Sn2SSe3 (Pm), sheet, 1 layer by GLLB-SC => computed band gap 1.56 eV
wurtzite AlN (P63mc), (10-10) surface, 5.4 Å film by HSE06@PBE => computed band gap 3.82 eV; vs measured: bulk AlN (hexagonal, P63mc): band gap 6.28 eV (0 K)
lithium metaniobate, slab model of the (0001) surface, ca. 9 Å thick, outermost lithium exchanged for potassium by r2SCAN+rVV10 (remark: doubtful) => computed band gap 3.55 eV
monoclinic WMoO4Cl4 (Pm) by HSE06@PBE => computed band gap 3.37 eV